Crystal  Space group  Theory  Result  measured
LaNiF7 (lanthanum nickel fluoride)  P21, #4  r2SCAN meta-GGA  reaction energy for F2 evolution 1.11 eV per molecule; weight fraction released as F2 in the first step 5.7 %  -
CoS  P42/mnm  r2SCAN meta-GGA  formation enthalpy -0.45 eV per atom  CoS (P63/mmc): formation enthalpy -80.8 kJ/mol (298 K)
Ti2Br (titanium bromide)  R-3m, #166  HSE06+D3  cell volume per atom 18.1 Å^3/atom  -
Ba2LuBeO3(BO3)  R3m, #160  HSE06 hybrid DFT  computed E_gap 5.76 eV  -